* K4ZnBeO4 [I222]: DD-r2SCANH with spin-orbit coupling lowest direct band-to-band transition energy minus band gap in DD-r2SCANH 0.18 eV
* crystal of SnS grown at anion share 0.5 and a temperature of 450 °C, with sodium doping of 10^19.85 per cm³: r2SCAN log10 p (cm^-3) 19.88, log10 of the compensating charge density in cm⁻³ 14.26, log₁₀ solid solubility (cm⁻³) 20.37, solute supersaturation Δμ -0.199 eV
* GdRu3Si2 [P6/mmm]: DFT (r2SCAN) formation energy per atom -0.68 eV atom⁻¹
* CsNbB2O6 [Pmn21]: hybrid DFT (HSE06) theoretical minimum direct energy gap 5.09 eV